Formula & Symmetry & Case & Theory & Remark & Result \\
\hline
CrCu23Pd8 & P4/mmm & - & DFT (PBEsol) & - & N(E) within ~0.4 eV of E_F 0.411 states/eV per atom; spin polarization near the Fermi level 18.14 %; largest local spin magnetic moment μ_spin 2.937 μ_B \\
GaSb2Y6 & P31m & neutral Ga antisite on the Sb site (GaSb), 27-atom cell & DFT (PBEsol) & - & N(E) within ~0.4 eV of E_F 1.358 states/eV per atom \\
Pt5Ta(010) & Cmmm & 17.7 Å film & EAM (force field) & - & surface formation energy 1.88 J m⁻² \\
N5Ti2V2Zr(110) & I4/mmm & 6.4 Å film & r2SCAN meta-GGA & - & E_vac − E_F 3.01 eV \\
NbS2 & P-6m2 & As substituting for S (site 3 of 4), 1 in 24 & r2SCAN+D3(BJ) & - & a-axis length 3.343 Å; c-axis length 23.65 Å; mean distance between the dopant and its 3 nearest neighbours 2.576 Å; lattice volume change on a per-atom basis -1.089 % \\
1T-silicon ditelluride & - & Sb on the Te site (SbTe), 1 in 36 & r2SCAN+D3(BJ) & doubtful & substitutional energy 0.75 eV \\
Ge5Te6 & C2/m & Sb on the Ge site (SbGe) (site 2 of 3), 1 in 15 & r2SCAN meta-GGA & doubtful: it includes the strain energy of another functional's geometry & substitutional energy -0.24 eV \\
Al4AsIn2P5 & P3m1 & Sn on the In site (SnIn) (site 1 of 2), 25% Sn & r2SCAN meta-GGA & - & theoretical energy gap between occupied and unoccupied states 0.000 eV \\
CdSn4Se5 & I4/mmm & - & DFT (PBEsol) & - & lowest zone-center optical phonon frequency (negative if imaginary) 11.78 cm⁻¹ \\
Hf2SSe5Ta & Cm & atomically thin sheet, 2 layers & rVV10 & - & theoretical E_g 0.00 eV \\
AuCaGa2Pd & - & (100)-cut slab, about 8 Å thick (on the ordered crystal's own axes), with Cd for the outermost Au & HSE06 hybrid DFT & - & E_vac − E_F 3.90 eV \\
Ti4NbCN4 & I4/mmm & (001) surface, 10.6 Å film & HSE06 hybrid DFT & doubtful: it includes the strain energy of another functional's geometry & surface formation energy 1.56 J m⁻² \\
Sc6Cu5Zn & Cmmm & - & DFT (PBEsol) & - & N(E) within ~0.4 eV of E_F 0.825 states/eV per atom; arithmetic mean of the Voigt and Reuss shear moduli 44.66 GPa; polycrystalline Young's modulus (Hill) 116.0 GPa; Hill-averaged Poisson ratio 0.298; aggregate compressional wave velocity V_P 5.369 km s⁻¹; polycrystalline transverse sound velocity 2.879 km s⁻¹ \\
TaNb3Ni16Al4 & P-43m & - & DFT (PBEsol) & - & N(E) within ~0.4 eV of E_F 0.881 states/eV per atom; Γ-point frequency of the computational cell's topmost phonon branch 427.9 cm⁻¹ \\
Mg4ScZn5 & P4/mmm & (110) surface, 6.9 Å film & r2SCAN meta-GGA & - & theoretical E_g 0.00 eV \\
CoMnNi2Pd2Pt6 & Pm & - & OFR2 & - & N(E) within ~0.4 eV of E_F 1.070 states/eV per atom; spin polarization near the Fermi level -23.68 %; largest local spin magnetic moment μ_spin 3.761 μ_B \\
Mg6ZnIn2 & P-62m & - & TM & - & N(E) within ~0.4 eV of E_F 0.401 states/eV per atom \\
zinc-blende beryllium polonide(110) & - & 10.3 Å film & HSE06 hybrid DFT & - & ionisation energy 5.14 eV \\
BaZn & - & (110) film, about 11 Å thick, with Ca for the outermost Ba & HSE06 hybrid DFT & - & N(E) within ~0.2 eV of E_F 0.590 states/eV per atom \\
C4MoTa4V & P-1 & - & N12 & - & N(E) within ~0.4 eV of E_F 0.583 states/eV per atom \\
NiAuIn4 & P4/mmm & neutral In-on-Au antisite, 24-atom cell & r2SCAN meta-GGA & - & N(E) within ~0.4 eV of E_F 0.348 states/eV per atom \\
BaBrClH & Pm & - & DFT (PBEsol) & doubtful & electron effective mass 0.58 m_e \\
La2P2PdPt & P-6m2 & neutral P monovacancy (VP) (next to 3 Pt), 24-atom cell, from the pure elements & MACE-MPA-0 (machine-learned potential) & - & E_f 3.13 eV \\
BaMnP(100) & P4/nmm & 5.7 Å film & r2SCAN meta-GGA & doubtful: it includes the strain energy of another functional's geometry & surface formation energy 0.90 J m⁻² \\
Rb2SSe2 & Cmc2_1 & - & r2SCAN meta-GGA & - & B_0 14 GPa \\
CaScSe2 & R-3m & (10-10) surface, 4.5 Å film & SOGGA & - & N(E) within ~0.2 eV of E_F 0.757 states/eV per atom \\
CdNa2S4Sn & I-4 & Li on the Na site (LiNa) (site 2 of 2), 1 in 8 & DFT (PBEsol) & - & substitutional energy 0.05 eV \\
Ba4CaGe4Mg3 & Pm & - & r2SCAN meta-GGA & - & excess enthalpy over a mechanical mixture of Pnma BaCaGe and Pnma BaMgGe 7.204 meV atom⁻¹ \\
PtCuAl & P-3m1 & - & MACE-MPA-0 (machine-learned potential) & - & elastic tensor component C11 223.9 GPa; elastic tensor component C12 128.8 GPa; elastic tensor component C13 90.10 GPa; elastic tensor component C33 249.1 GPa; elastic tensor component C44 16.71 GPa \\
Ge4Ni7Pd & Pm & - & HSE06 hybrid DFT & - & N(E) within ~0.4 eV of E_F 0.284 states/eV per atom \\
ZrVGe & I4/mmm & (001) surface, 21.6 Å film & DFT (PBEsol) & - & surface formation energy 1.93 J m⁻² \\
HIOSr(11-20) & P6_3mc & 6.3 Å film & HSE06 hybrid DFT & - & conduction band minimum below the vacuum level 1.74 eV \\